When Y3LuO6 in Cm is calculated with PBE, the mean Y–neighbor distance (7 nearest neighbors) is 2.376 Å.
When yttrium orthotantalate (YTaO₄) in No. 4 is calculated with PBE, the mean Y–neighbor distance (7 nearest neighbors) is 2.318 Å.